DFT results

Calculations on Ag3AuBr6 (space group P2/m) with HSEsol yield a theoretical Eg of 0.00 eV.
With HSE06, we obtain for BaCa2Sb2 (space group I4/mmm, no. 139) a theoretical Eg of 0.54 eV.
With HSE06, we obtain for niobium oxyphosphate (space group P4/n, no. 85) a theoretical Eg of 4.97 eV.
With HSE06, we obtain for cesium sulfide (space group Fm-3m, no. 225) a theoretical Eg of 2.86 eV.
With HSE06, we obtain for Cs2CaH4 (space group I4/mmm, no. 139) a theoretical Eg of 4.07 eV.
Calculations on MnCrTe2I (space group Pnma, no. 62) with r2SCAN+rVV10 yield a theoretical Eg of 0.30 eV.
With HSE06, we obtain for Ba2CeF8 (space group I4/mmm) a theoretical Eg of 4.81 eV.
With HSE06, we obtain for Rb2PtAs2 (space group Cmcm, no. 63) a theoretical Eg of 1.28 eV.
With r2SCAN, we obtain for RuAsP (space group Pmn21, no. 31) a theoretical Eg of 0.60 eV. In experiments on RuAsP (phase not stated), the band gap is 0.8 eV.
Calculations on Rb2AgCuCl6 (space group I4/mmm, no. 139) with HSEsol yield a theoretical Eg of 0.38 eV.
With HSE06, we obtain for LiBeP (space group P63mc) a theoretical Eg of 2.18 eV.
With HSE06, we obtain for Cs2Zn(SeO3)2 (space group R-3m) a theoretical Eg of 5.79 eV.